Relaxed structures from a DFT study of interstitial B at the coincidence interface of tetragonal MoSi2(110) with N-terminated wurtzite AlN(000-1)

They can include metastable forms and reference structures, such as a clean host or a free molecule. Learned potentials proposed many of the starting structures, and made any amorphous part.

A slab (Al36Mo27N36Si54, net moment 6.1 μB), relaxed in r2SCAN with the first 30 atoms held:
153
Lattice="9.0347 0 0 4.4959 7.8367 0 0 0 37.78" pbc="T T F"
N 1.298 1.207 13.974
N 8.833 3.816 14.021
N 7.306 6.453 14.024
N 4.281 1.218 14.091
N 7.326 1.229 14.098
N 2.79 3.796 14.084
N 5.795 3.817 14.109
N 4.314 6.432 14.093
N 10.301 6.428 14.138
Al 2.757 0.34 14.695
Al 8.858 0.356 14.735
Al 10.304 2.911 14.682
Al 5.811 0.359 14.801
Al 4.296 2.95 14.805
Al 7.338 2.995 14.759
Al 8.756 5.531 14.757
Al 5.85 5.563 14.759
Al 11.84 5.551 14.793
Si 12.154 7.495 17.202
Mo 0.936 0.997 17.265
Si 7.702 2.291 17.278
Si 9.954 3.616 17.256
Mo 7.682 4.904 17.3
Si 5.426 6.222 17.276
Si 9.951 6.218 17.268
Si 7.698 7.517 17.259
Mo 5.437 1.001 17.413
Si 3.211 2.314 17.371
Si 5.39 3.575 17.36
Mo 3.178 4.898 17.41
N 5.815 0.337 6.5
N 10.325 2.952 6.505
N 5.798 5.564 6.502
N 4.301 2.95 6.748
N 11.822 5.565 6.749
N 2.804 0.339 6.754
N 8.824 0.337 6.755
N 7.311 2.95 6.75
N 8.813 5.565 6.752
Al 4.383 1.169 7.102
Al 7.246 1.169 7.107
Al 1.295 1.293 7.095
Al 2.726 3.784 7.1
Al 8.888 3.782 7.097
Al 5.806 3.906 7.101
Al 4.364 6.392 7.106
Al 7.234 6.392 7.099
Al 10.318 6.52 7.108
N 1.294 1.206 9.038
N 4.314 1.214 9.042
N 7.317 1.212 9.047
N 2.803 3.83 9.041
N 5.807 3.821 9.04
N 8.812 3.826 9.039
N 4.29 6.432 9.046
N 7.308 6.433 9.039
N 10.322 6.437 9.048
Al 2.809 0.339 9.621
Al 8.819 0.335 9.634
Al 4.304 2.952 9.643
Al 7.31 2.951 9.641
Al 10.327 2.956 9.615
Al 5.799 5.561 9.637
Al 8.817 5.567 9.637
Al 5.815 0.338 9.658
Al 11.822 5.565 9.658
N 2.812 0.34 11.526
N 8.813 0.332 11.546
N 10.33 2.957 11.522
N 8.819 5.568 11.546
N 5.814 0.336 11.581
N 4.303 2.951 11.559
N 7.306 2.951 11.557
N 5.797 5.557 11.554
N 11.819 5.565 11.582
Al 1.296 1.209 12.087
Al 8.822 3.825 12.13
Al 7.309 6.438 12.132
Al 4.303 1.213 12.171
Al 7.32 1.215 12.183
Al 2.796 3.818 12.166
Al 5.803 3.821 12.177
Al 4.298 6.434 12.18
Al 10.311 6.432 12.21
Si 4.323 0.34 19.538
Si 8.851 0.348 19.479
Si 2.035 1.633 19.533
Si 6.562 1.638 19.538
Mo 8.826 2.95 19.543
Si 6.575 4.263 19.535
Si 11.088 4.262 19.536
Si 4.292 5.558 19.537
Si 8.803 5.553 19.501
Mo 6.556 6.869 19.544
Mo 4.305 2.948 19.614
Mo 11.078 6.871 19.569
Mo 0.922 0.989 21.811
Mo 5.442 0.991 21.829
Si 3.186 2.3 21.811
Si 7.713 2.303 21.795
Si 5.43 3.601 21.816
Si 9.941 3.599 21.799
Mo 3.176 4.91 21.828
Mo 7.696 4.911 21.817
Si 5.442 6.225 21.8
Si 9.96 6.223 21.796
Si 7.672 7.511 21.802
Si 12.19 7.514 21.797
Si 4.323 0.338 24.072
Si 8.844 0.339 24.069
Si 2.038 1.633 24.055
Si 6.56 1.634 24.056
Mo 8.831 2.944 24.077
Mo 4.306 2.956 24.079
Si 6.585 4.27 24.07
Si 11.089 4.265 24.064
Si 4.294 5.562 24.07
Si 8.811 5.561 24.075
Mo 6.553 6.874 24.082
Mo 11.076 6.862 24.08
Mo 5.448 0.97 26.312
Si 3.175 2.286 26.301
Si 7.706 2.312 26.313
Si 5.441 3.603 26.306
Si 9.938 3.595 26.333
Mo 7.697 4.92 26.332
Si 12.184 7.525 26.335
Mo 0.923 0.981 26.361
Mo 3.173 4.93 26.35
Si 5.452 6.221 26.364
Si 9.952 6.22 26.388
Si 7.674 7.5 26.375
Mo 4.319 2.931 28.44
Si 6.504 1.698 28.523
Mo 8.796 2.979 28.549
Si 11.082 4.202 28.549
Si 4.327 0.321 28.589
Si 8.855 0.443 28.586
Si 2.133 1.635 28.632
Si 6.605 4.235 28.596
Si 4.331 5.462 28.568
Mo 11.077 6.903 28.633
Mo 6.546 6.846 28.665
Si 8.811 5.59 28.753
Mo 4.07 6.836 30.63
Mo 0.885 1.437 30.734
Si 7.474 1.453 30.7
Mo 3.292 4.287 30.698
Si 5.341 2.789 30.8
Si 9.819 3.943 30.788
Si 5.909 5.142 30.851
Si 10.661 6.205 31.098
Si 6.673 7.261 31.305

A slab (Al36BMo27N36Si54, net moment 6.1 μB), relaxed in r2SCAN with the first 30 atoms held:
154
Lattice="9.0347 0 0 4.4959 7.8367 0 0 0 37.78" pbc="T T F"
N 1.298 1.207 13.974
N 8.833 3.816 14.021
N 7.306 6.453 14.024
N 4.281 1.218 14.091
N 7.326 1.229 14.098
N 2.79 3.796 14.084
N 5.795 3.817 14.109
N 4.314 6.432 14.093
N 10.301 6.428 14.138
Al 2.757 0.34 14.695
Al 8.858 0.356 14.735
Al 10.304 2.911 14.682
Al 5.811 0.359 14.801
Al 4.296 2.95 14.805
Al 7.338 2.995 14.759
Al 8.756 5.531 14.757
Al 5.85 5.563 14.759
Al 11.84 5.551 14.793
Si 12.154 7.495 17.202
Mo 0.936 0.997 17.265
Si 7.702 2.291 17.278
Si 9.954 3.616 17.256
Mo 7.682 4.904 17.3
Si 5.426 6.222 17.276
Si 9.951 6.218 17.268
Si 7.698 7.517 17.259
Mo 5.437 1.001 17.413
Si 3.211 2.314 17.371
Si 5.39 3.575 17.36
Mo 3.178 4.898 17.41
N 5.815 0.337 6.499
N 10.325 2.952 6.505
N 5.798 5.564 6.502
N 4.301 2.95 6.749
N 7.311 2.95 6.75
N 11.822 5.565 6.749
N 2.804 0.339 6.754
N 8.824 0.337 6.755
N 8.813 5.565 6.752
Al 4.383 1.169 7.102
Al 7.246 1.169 7.107
Al 1.295 1.293 7.095
Al 2.726 3.784 7.099
Al 8.888 3.782 7.097
Al 5.806 3.906 7.101
Al 4.364 6.392 7.106
Al 7.233 6.392 7.099
Al 10.318 6.52 7.108
N 1.294 1.206 9.038
N 4.314 1.214 9.042
N 7.317 1.212 9.047
N 2.803 3.83 9.041
N 5.807 3.82 9.04
N 8.812 3.826 9.038
N 4.29 6.432 9.046
N 7.308 6.433 9.039
N 10.322 6.437 9.048
Al 2.809 0.339 9.621
Al 8.82 0.335 9.634
Al 4.303 2.952 9.643
Al 7.31 2.951 9.641
Al 10.327 2.956 9.615
Al 5.799 5.561 9.637
Al 8.817 5.567 9.637
Al 5.815 0.338 9.658
Al 11.822 5.565 9.658
N 2.812 0.34 11.526
N 8.813 0.332 11.546
N 10.33 2.957 11.522
N 8.819 5.568 11.546
N 5.814 0.336 11.581
N 4.303 2.951 11.559
N 7.306 2.951 11.557
N 5.797 5.557 11.553
N 11.819 5.565 11.582
Al 1.296 1.209 12.087
Al 8.822 3.825 12.13
Al 7.309 6.438 12.132
Al 4.303 1.213 12.172
Al 7.32 1.215 12.183
Al 2.796 3.818 12.166
Al 5.803 3.821 12.177
Al 4.298 6.434 12.18
Al 10.311 6.432 12.21
Si 4.323 0.341 19.538
Si 8.851 0.349 19.479
Si 2.034 1.633 19.532
Si 6.562 1.638 19.538
Mo 8.826 2.95 19.545
Si 6.575 4.263 19.534
Si 11.088 4.262 19.536
Si 4.292 5.558 19.536
Si 8.802 5.553 19.5
Mo 6.556 6.869 19.545
Mo 4.304 2.948 19.615
Mo 11.078 6.871 19.569
Mo 0.922 0.99 21.814
Mo 5.442 0.991 21.833
Si 3.186 2.3 21.812
Si 7.711 2.302 21.797
Si 5.43 3.6 21.813
Si 9.94 3.597 21.797
Mo 3.175 4.912 21.829
Mo 7.695 4.91 21.818
Si 5.442 6.226 21.8
Si 9.959 6.223 21.794
Si 7.671 7.512 21.802
Si 12.189 7.515 21.791
Si 4.324 0.341 24.073
Si 8.841 0.338 24.065
Si 2.037 1.63 24.062
Si 6.557 1.633 24.071
Mo 8.829 2.943 24.082
Mo 4.306 2.954 24.078
Si 6.583 4.267 24.066
Si 11.091 4.264 24.057
Si 4.294 5.563 24.065
Si 8.808 5.557 24.067
Mo 6.555 6.872 24.087
Mo 11.072 6.865 24.083
Mo 5.443 0.995 26.343
Si 3.184 2.298 26.289
Si 7.712 2.299 26.32
Si 5.452 3.609 26.304
Si 9.947 3.591 26.329
Mo 3.189 4.916 26.342
Mo 7.686 4.919 26.34
Si 9.945 6.22 26.339
Si 12.197 7.519 26.341
Mo 0.927 0.964 26.365
Si 5.449 6.219 26.355
Si 7.664 7.503 26.386
Si 2.107 1.646 28.543
Mo 4.309 2.952 28.479
Mo 8.868 2.974 28.524
Si 11.035 4.306 28.546
Mo 11.031 6.904 28.539
Si 6.548 1.688 28.586
Si 6.662 4.194 28.625
Si 4.297 5.484 28.587
Si 4.33 0.294 28.65
Si 8.779 0.46 28.67
Si 8.825 5.559 28.657
Mo 6.581 6.822 28.724
B 3.007 0.339 30.344
Mo 3.355 3.929 30.648
Mo 1.092 1.269 30.707
Mo 4.061 6.781 30.667
Si 4.491 1.666 30.785
Si 9.748 3.735 30.812
Si 5.763 4.789 30.792
Si 6.584 0.432 30.871
Si 10.696 5.918 30.915
Si 6.483 6.846 31.475

A slab (Al36Mo27N36Si54, net moment 5.2 μB), relaxed in r2SCAN with the first 30 atoms held:
153
Lattice="9.0347 0 0 4.4959 7.8367 0 0 0 37.78" pbc="T T F"
N 1.298 1.207 13.974
N 8.833 3.816 14.021
N 7.306 6.453 14.024
N 4.281 1.218 14.091
N 7.326 1.229 14.098
N 2.79 3.796 14.084
N 5.795 3.817 14.109
N 4.314 6.432 14.093
N 10.301 6.428 14.138
Al 2.757 0.34 14.695
Al 8.858 0.356 14.735
Al 10.304 2.911 14.682
Al 5.811 0.359 14.801
Al 4.296 2.95 14.805
Al 7.338 2.995 14.759
Al 8.756 5.531 14.757
Al 5.85 5.563 14.759
Al 11.84 5.551 14.793
Si 12.154 7.495 17.202
Mo 0.936 0.997 17.265
Si 7.702 2.291 17.278
Si 9.954 3.616 17.256
Mo 7.682 4.904 17.3
Si 5.426 6.222 17.276
Si 9.951 6.218 17.268
Si 7.698 7.517 17.259
Mo 5.437 1.001 17.413
Si 3.211 2.314 17.371
Si 5.39 3.575 17.36
Mo 3.178 4.898 17.41
N 5.815 0.337 6.5
N 10.325 2.952 6.505
N 5.798 5.564 6.503
N 4.301 2.95 6.748
N 11.822 5.565 6.749
N 2.804 0.339 6.754
N 8.824 0.337 6.755
N 7.311 2.95 6.75
N 8.813 5.565 6.752
Al 4.383 1.169 7.102
Al 7.246 1.169 7.107
Al 1.295 1.293 7.095
Al 2.726 3.784 7.099
Al 8.888 3.782 7.097
Al 5.806 3.906 7.101
Al 4.364 6.392 7.106
Al 7.234 6.392 7.099
Al 10.318 6.52 7.108
N 1.294 1.206 9.038
N 4.314 1.214 9.042
N 7.317 1.212 9.047
N 2.803 3.83 9.04
N 5.807 3.821 9.04
N 8.812 3.826 9.038
N 4.29 6.432 9.046
N 7.308 6.433 9.039
N 10.322 6.437 9.048
Al 2.809 0.339 9.621
Al 8.819 0.335 9.634
Al 4.303 2.952 9.643
Al 7.31 2.951 9.641
Al 10.327 2.956 9.615
Al 5.799 5.561 9.637
Al 8.817 5.567 9.637
Al 5.815 0.338 9.658
Al 11.822 5.565 9.658
N 2.812 0.34 11.526
N 8.813 0.332 11.546
N 10.33 2.957 11.522
N 8.819 5.568 11.546
N 5.814 0.336 11.582
N 4.303 2.951 11.559
N 7.306 2.951 11.557
N 5.797 5.557 11.554
N 11.819 5.565 11.582
Al 1.296 1.209 12.087
Al 8.822 3.825 12.13
Al 7.309 6.438 12.132
Al 4.303 1.213 12.171
Al 7.32 1.215 12.183
Al 2.796 3.818 12.166
Al 5.803 3.821 12.177
Al 4.298 6.434 12.18
Al 10.311 6.432 12.21
Si 4.323 0.34 19.538
Si 8.851 0.348 19.479
Si 2.035 1.633 19.533
Si 6.562 1.638 19.539
Mo 8.826 2.95 19.544
Si 6.575 4.263 19.534
Si 11.088 4.262 19.536
Si 4.292 5.558 19.536
Si 8.803 5.553 19.501
Mo 6.556 6.869 19.543
Mo 4.304 2.948 19.614
Mo 11.078 6.87 19.568
Mo 0.923 0.99 21.811
Mo 5.444 0.989 21.829
Si 3.187 2.3 21.813
Si 7.711 2.302 21.797
Si 5.431 3.6 21.816
Si 9.94 3.598 21.798
Mo 3.175 4.912 21.828
Mo 7.695 4.91 21.816
Si 5.442 6.225 21.798
Si 9.959 6.223 21.794
Si 7.671 7.512 21.805
Si 12.19 7.515 21.792
Si 4.327 0.343 24.077
Si 8.841 0.339 24.064
Si 2.037 1.632 24.061
Si 6.559 1.635 24.067
Mo 8.829 2.945 24.078
Mo 4.31 2.951 24.076
Si 6.583 4.269 24.072
Si 11.093 4.263 24.061
Si 4.294 5.56 24.068
Si 8.809 5.558 24.064
Mo 6.555 6.872 24.082
Mo 11.073 6.868 24.081
Mo 0.917 0.972 26.349
Mo 5.436 1.002 26.346
Si 3.186 2.296 26.299
Si 7.703 2.3 26.326
Si 5.446 3.604 26.311
Si 9.944 3.595 26.328
Mo 3.192 4.893 26.333
Mo 7.691 4.916 26.336
Si 9.95 6.213 26.343
Si 12.201 7.52 26.339
Si 5.447 6.216 26.37
Si 7.662 7.506 26.361
Si 2.096 1.632 28.517
Mo 4.293 2.963 28.536
Mo 8.859 2.982 28.527
Si 11.026 4.321 28.546
Mo 11.042 6.899 28.51
Si 4.342 0.281 28.593
Si 6.639 4.206 28.591
Si 4.279 5.516 28.577
Si 8.78 0.477 28.663
Si 6.563 1.686 28.671
Si 8.805 5.576 28.693
Mo 6.542 6.826 28.671
Mo 4.107 6.841 30.637
Mo 1.155 1.334 30.709
Si 3.726 1.438 30.729
Mo 3.285 3.902 30.657
Si 5.685 4.91 30.742
Si 5.986 0.513 30.752
Si 9.748 3.814 30.758
Si 10.768 5.987 30.914
Si 6.645 6.988 31.265
